formula	space group	case	method	remark	volume [Å³/atom]
GaAlN2	R3m	at 1.5 GPa	PBEsol	-	10.8
Ge4SSe3	Pm	-	vdW-DF-C09	-	22.2
Ti2N2O	Cmc21	-	PBE	-	16.7
Sc4InB2N7	Cm	-1% biaxial strain in the (001) plane	PBE	-	11.7
SiGe	R3m	-	rVV10	-	22.1
Sr4Al2PN	Amm2	-	MACE-MPA-0 (machine-learned potential)	-	29.0
Si7C	P3m1	-0.8% uniaxial strain along [11-20]	GFN1-xTB (tight binding)	doubtful: this method may have relaxed the cell to another structure than the given one	19.3
WSiC2	Cm	+0.5% uniaxial strain along [100]	r2SCAN	-	11.6
EuIr2In9	P6/mmm	-	PBE+U	-	25.1
W2SnMoSe4Te4	Cm	+1% biaxial strain in the (100) plane	rev-vdW-DF2	-	25.0
CuCdZn2O4	Pm	-	MACE-MPA-0 (machine-learned potential)	-	13.3
ZrNbTi2O8	C222	+1.6% biaxial strain in the (010) plane	MACE-MPA-0 (machine-learned potential)	-	13.3